Calculated properties

With HSE (33% exact exchange) defect energies in mass action, we obtain for GaSb, doped with 10^19 cm⁻³ Cd, grown at 400 °C with anion share 0.65 (remark: an upper limit) a log₁₀(compensating charge density/cm⁻³) of 12.

With HSE06+D3, we obtain for tetragonal cesium sodium oxide (CsNaO) [#129] a magnetic moment per atom of 0.00 μB/atom.

Calculations on 4H-SiC, doped with 10^20.5 cm⁻³ Al, grown at 1750 °C with anion share 0.8 with VASP (PBEsol) yield a log10 hole carrier concentration (cm-3) of 20.50, a log10 of the solubility limit in cm⁻³ of 20.26 and a thermodynamic supersaturation of 0.217 eV.

Calculations on Cs2NaYCl6 [Fm-3m] with r2SCAN+rVV10 yield a theoretical direct band gap of 5.60 eV.